Simulation summary

crystal; space group; method; computed band gap [eV]
PtSnBr6; P1; HSE; 1.5